{"compound": "ScRh3B", "space_group": "Pm-3m", "method": "DFT-LDA", "density of states within about 0.4 eV of the Fermi energy [states/eV per atom]": 0.521}
{"compound": "CsAgF3", "space_group": "I4/mcm, #140", "method": "GGA-PBEsol", "density of states within about 0.4 eV of the Fermi energy [states/eV per atom]": 0.247}
{"compound": "ordered Si0.5Sn0.5", "space_group": "P3m1, #156", "method": "GGA-PBE", "remark": "doubtful", "density of states within about 0.4 eV of the Fermi energy [states/eV per atom]": 0.164}
{"compound": "HfPtSi2", "space_group": "Pmc21, #26", "system": "at a (010) biaxial strain of -1.2%, indices referred to the ordered structure's axes", "method": "GGA-PBE", "remark": "doubtful: the average over energy may be far from the value at the Fermi level itself, and can even change the other way", "density of states within about 0.4 eV of the Fermi energy [states/eV per atom]": 0.456}
{"compound": "HfTaMoSi6", "space_group": "P2, #3", "system": "Pb substitutional on Ta, 1-in-4 replacement", "method": "GGA-PBE", "density of states within about 0.4 eV of the Fermi energy [states/eV per atom]": 0.336}
{"compound": "ordered W0.5Mo0.5Te2", "space_group": "Pmn21, #31", "method": "r²SCAN+rVV10", "density of states within about 0.4 eV of the Fermi energy [states/eV per atom]": 0.251}
{"compound": "MoRe3S4Te4", "space_group": "R3m, #160", "system": "neutral native Re interstitial, 48-site supercell", "method": "GGA-PBEsol", "density of states within about 0.4 eV of the Fermi energy [states/eV per atom]": 0.210}
{"compound": "FeSb2", "space_group": "I4/mcm, #140", "system": "neutral Fe on the Sb site, 24-site supercell", "method": "GGA-PBEsol", "density of states within about 0.4 eV of the Fermi energy [states/eV per atom]": 0.840, "spin polarization near the Fermi level [%]": -9.67, "total magnetic moment per cell [μ_B]": 3.401, "largest local spin magnetic moment μ_spin [μ_B]": 2.899}
{"compound": "CoCuSi2", "space_group": "Pmc21, #26", "system": "Pt substitutional on Co, 25% Pt substitution", "method": "GGA-PBEsol", "density of states within about 0.4 eV of the Fermi energy [states/eV per atom]": 0.324}
{"compound": "ordered TiSe0.5S0.5", "space_group": "Imm2, #44", "method": "rev-vdW-DF2", "density of states within about 0.4 eV of the Fermi energy [states/eV per atom]": 0.382}
{"compound": "TaWSSe3", "space_group": "P3m1, #156", "method": "optB88-vdW", "density of states within about 0.4 eV of the Fermi energy [states/eV per atom]": 0.363}
{"compound": "Ge4Si3C3", "space_group": "Cm", "system": "Al substituting for Ge (site 3 of 4), 1 in 12", "method": "GFN1-xTB (tight binding)", "density of states within about 0.4 eV of the Fermi energy [states/eV per atom]": 0.212}
{"compound": "gamma-CuTi-type ZrAg", "system": "In substitutional on Ag, 1-in-16 replacement", "method": "r²SCAN", "density of states within about 0.4 eV of the Fermi energy [states/eV per atom]": 0.508}
{"compound": "KSrNbPO6", "space_group": "F-43m", "system": "neutral H interstitial, 40-atom cell", "method": "r²SCAN", "density of states within about 0.4 eV of the Fermi energy [states/eV per atom]": 0.328}
{"compound": "ordered ZrAs1.5P0.5", "space_group": "Pm, #6", "method": "GGA-PBEsol", "density of states within about 0.4 eV of the Fermi energy [states/eV per atom]": 0.195}
{"compound": "TiMoS4", "space_group": "P-6m2, #187", "system": "Sb substitutional on S (next to 3 Mo), 1-in-16 replacement", "method": "PBE+D3(BJ)", "density of states within about 0.4 eV of the Fermi energy [states/eV per atom]": 0.446}
{"compound": "Cu2AlSn", "space_group": "P-6m2", "system": "neutral Cu-on-Al antisite, 32-atom cell", "method": "DFT-LDA", "density of states within about 0.4 eV of the Fermi energy [states/eV per atom]": 0.363}
{"compound": "Nb2InC MAX phase", "space_group": "P63/mmc, #194", "method": "optB88-vdW", "density of states within about 0.4 eV of the Fermi energy [states/eV per atom]": 0.457}
{"compound": "ordered HfS0.5Se0.5Te", "space_group": "P3m1, #156", "system": "Zr substitutional on Hf (site 2 of 4), 1-in-12 replacement", "method": "PBE+D3(BJ)", "density of states within about 0.4 eV of the Fermi energy [states/eV per atom]": 0.230}
{"compound": "TiIrO4", "space_group": "Cmmm, #65", "system": "H substitutional on O (next to 2 Ir and 1 Ti), 1-in-16 replacement", "method": "GGA-PBE", "density of states within about 0.4 eV of the Fermi energy [states/eV per atom]": 0.306}
{"compound": "Nb4C3N2", "space_group": "C2/m, #12", "method": "DFT-LDA", "density of states within about 0.4 eV of the Fermi energy [states/eV per atom]": 0.233}
{"compound": "CaF2-type AuIn2", "system": "Ag substitutional on Au, 1-in-8 replacement", "method": "revPBE", "remark": "doubtful", "density of states within about 0.4 eV of the Fermi energy [states/eV per atom]": 0.328}
{"compound": "LiPd2Sn", "space_group": "Fm-3m, #225", "method": "DFT-LDA", "density of states within about 0.4 eV of the Fermi energy [states/eV per atom]": 0.403}
{"compound": "Pd3Zn", "space_group": "P63/mmc, #194", "method": "MS2", "remark": "doubtful", "density of states within about 0.4 eV of the Fermi energy [states/eV per atom]": 0.837}
{"compound": "Ta12Ga3Ge", "space_group": "Fm-3", "method": "DFT-LDA", "density of states within about 0.4 eV of the Fermi energy [states/eV per atom]": 1.151}
{"compound": "Ti2NbTa2C5", "space_group": "R3m, #160", "system": "Hf substitutional on Ta (site 2 of 2), 25% Hf substitution", "method": "GGA-PBEsol", "density of states within about 0.4 eV of the Fermi energy [states/eV per atom]": 0.279}
{"compound": "TiTaC2", "space_group": "R-3m", "method": "AM05", "density of states within about 0.4 eV of the Fermi energy [states/eV per atom]": 0.290}
{"compound": "TiMoTe4", "space_group": "C2/m, #12", "method": "rev-vdW-DF2", "density of states within about 0.4 eV of the Fermi energy [states/eV per atom]": 0.735}
{"compound": "MoP", "space_group": "Amm2", "system": "under +2% of biaxial strain in the (10-10) plane", "method": "MS2", "density of states within about 0.4 eV of the Fermi energy [states/eV per atom]": 0.392}
{"compound": "Hf2ZrCN2", "space_group": "Imm2, #44", "system": "neutral Zr vacancy defect, biaxially strained by -1% in the (001) plane (ordered-cell indices), supercell of 30 atoms", "method": "vdW-DF-cx", "density of states within about 0.4 eV of the Fermi energy [states/eV per atom]": 0.206}
{"compound": "Sr2Ba2IrRhO8", "space_group": "Amm2, #38", "method": "GGA-PBE", "density of states within about 0.4 eV of the Fermi energy [states/eV per atom]": 0.418, "spin polarization near the Fermi level [%]": -28.07, "largest local spin magnetic moment μ_spin [μ_B]": 0.534}
{"compound": "Li2PtOsO6", "space_group": "R-3, #148", "system": "neutral Pt vacancy defect, 40-site supercell", "method": "GGA-PBE", "density of states within about 0.4 eV of the Fermi energy [states/eV per atom]": 0.330}